Simulation summary

Q: What does PBE0-D3(BJ) give for the gas-phase reaction CH2Cl2 → CHCl2 + H?
A: The C-H bond length to the leaving ligand in the reactant is 1.085 Å, the total WMBO to the leaving ligand is 0.92, the relaxed bond force constant k_relaxed for the bond that dissociates is 549 N/m, the Bader fragment charge of the leaving ligand before dissociation is 0.09 e and the D_e to unrelaxed fragments is 437 kJ/mol.

Task: estimate the PBE0-D3(BJ) result for the gas-phase reaction CH2F2 → CHF2 + H.
Answer: C-H bond length to the leaving ligand in the reactant 1.092 Å, total WMBO to the leaving ligand 0.92, relaxed bond force constant k_relaxed for the bond that dissociates 525 N/m, Bader fragment charge of the leaving ligand before dissociation 0.05 e and D_e to unrelaxed fragments 446 kJ/mol

Task: estimate the PBE0-D3(BJ) result for the gas-phase reaction CHF3 → CF3 + H.
Answer: C-H bond length to the leaving ligand in the reactant 1.091 Å, total WMBO to the leaving ligand 0.89, relaxed bond force constant k_relaxed for the bond that dissociates 538 N/m, Bader fragment charge of the leaving ligand before dissociation 0.09 e and D_e to unrelaxed fragments 461 kJ/mol